When a C atom (in C14H17Ru; bonded to H, 2 C and Ru, and to Ru of the surface) of the adsorbed product of the step Ru(EtCp)2 → C14H17Ru* + H* (Ru(EtCp)2 dissociates at a C-H bond of an ethyl's CH3) on O(2×2)/Ru(0001) surface with hcp-site O at 1/4 ML coverage (at a coverage of 0.99/nm²) is calculated with RPBE ΔSCF on r²SCAN+rVV10 geometries (remark: not checked against measurements; the product may have lower forms), the core-level C 1s binding-energy shift (relative to C bonded to H, 2 C and Ru in gaseous Ru(EtCp)2, the lower in binding energy of 2 such, after adding the adsorbate-free surface's work function) is -0.21 eV.

We ran PBEsol ΔSCF on HSE06 geometries on a C atom (bonded to 1 H at 1.11 Å and 3 Si at 1.88 to 1.91 Å; bonded to the added H; 0.6 Å into the 4H-SiC from the interface at the Si face (0001) of 4H-SiC) at Al on Si's site with added H (charge 0; 1.5 Å into the 4H-SiC from the interface at the Si face (0001) of 4H-SiC) in a stack of nitrided SiO2/4H-SiC (polar faces) (remark: atoms' shifts narrowly missed their lab check; one small model of the interface) and found that its ΔBE(C 1s) vs. the interior average of defect-free 4H-SiC is 0.62 eV, its C 1s core-level shift in the initial-state approximation, relative to the average for atoms inside the 4H-SiC in the absence of the defect is 0.34 eV and its final-state shift ΔE_final(C 1s) vs. the mean line inside defect-free 4H-SiC is 0.28 eV.

We ran PBEsol ΔSCF on r²SCAN+rVV10 geometries on a C atom (in CH3; bonded to 3 H, and to 3 Cu of the surface; one of 2 alike) of the adsorbed product of the step AlMe2* → AlMe* + Me* (earlier: AlMe3 monomer dissociates at its bond to Me) on pristine Cu(111) (at a coverage of 1.14/nm²) (remark: not checked against measurements; the product may have lower forms) and found that its vacuum-referenced C 1s BE shift (adsorbate-free substrate's work function added) from the vapor-phase AlMe3 value for C with bonds to 3 H and Al is -0.78 eV.

We ran PBEsol ΔSCF on r²SCAN geometries on a nearest-neighbor C_Al–Ge_Al pair in α-Al2O3 (charge 0, atom: C with 3 O at 1.50 to 1.51 Å and 1 Al at 2.10 Å, part of the defect) (remark: such values missed their lab check; less sure, as charge may have moved towards the hole) and found that its ΔE_B(C 1s) relative to C_Al (q = +1) is -3.90 eV.

We ran PBEsol ΔSCF on r²SCAN+rVV10 geometries on a C atom (in C4H12NOSi; bonded to N and 3 C) of the adsorbed product of the step O-SiH2(NHtBu)* + OH → O-SiH(NHtBu)(OH)* + H (earlier: SiH2(NHtBu)2 binds at O-H and loses NHtBu as tBuNH2) on low-cristobalite SiO2 (101) facet terminated by single silanols at 4.9/nm² (at a coverage of 0.61/nm²) (remark: not checked against measurements; the product may have lower forms) and found that its core-level C 1s binding-energy shift (relative to C bonded to N and 3 C in gaseous SiH2(NHtBu)2) is 0.18 eV.

When a C atom (in C5HF6O2; bonded to O and 2 C; one of 2 alike) of reacted hexafluoroacetylacetone (enol) (split into C5HF6O2 (on Hf) and H (on O)) on HfO2(-111) (monoclinic, clean surface) (at a coverage of 0.76/nm²) is calculated with r²SCAN ΔSCF on r²SCAN+rVV10 geometries (remark: not checked against measurements; other products may be lower; less sure, as electrons probably drifted into a level that the hole pulls down), the core-level C 1s binding-energy shift (relative to C bonded to O and 2 C in gaseous Hhfac, a mean over 2 such atoms) is -1.48 eV and the final-state (screening) part of the C 1s shift (relative to C bonded to O and 2 C in gaseous Hhfac, a mean over 2 such atoms) is -1.56 eV.

When a C atom (bonded to 2 H, O and C; one of 4 alike) of intact adsorbed Si(OEt)4 on TiN(100) (clean surface) (at a coverage of 0.86/nm²) is calculated with RPBE ΔSCF on r²SCAN+rVV10 geometries (remark: not checked against measurements; the hole is probably overscreened in this small cell), the core-level C 1s binding-energy shift (relative to C bonded to 2 H, O and C in gaseous Si(OEt)4, after adding the adsorbate-free surface's work function) is -1.85 eV.

When a nearest-neighbor B_C–B_C pair in 4H-SiC (4H polytype, charge 0, on the C site with 4 Si at 1.89 Å, atom: C with 4 Si at 1.89 to 1.91 Å, 3.2 Å from the defect) is calculated with PBEsol ΔSCF on r²SCAN geometries (remark: such values missed their lab check), the C 1s core-level shift relative to the same site in the perfect crystal is 0.11 eV and the C 1s core-level binding energy shift relative to the average over C sites in the perfect crystal is 0.14 eV.

When a C atom (bonded to 3 C and Ru; one of 2 alike) of intact adsorbed Ru(EtCp)2 on AlN(10-10) (clean surface) (at a coverage of 0.59/nm²) is calculated with PBEsol ΔSCF on r²SCAN+rVV10 geometries (remark: not checked against measurements; partly dissociated, with a bond stretched by over 18%), the core-level C 1s binding-energy shift (relative to C bonded to 3 C and Ru in gaseous Ru(EtCp)2) is -0.41 eV.

We ran RPBE ΔSCF on r²SCAN+rVV10 geometries on a C atom (in C8H13Pt; bonded to 3 H and Pt, and to 2 Ta of the surface) of reacted Pt(MeCp)Me3 (split into C8H13Pt (on Ta) and CH3 (on Ta)) on pristine Ta(110) (at a coverage of 0.81/nm²) (remark: not checked against measurements; other products may be lower) and found that its C 1s BE shift (adsorbate-free surface WF added, ref. C bonded to 3 H and Pt in MeCpPtMe3 gas) is -0.53 eV.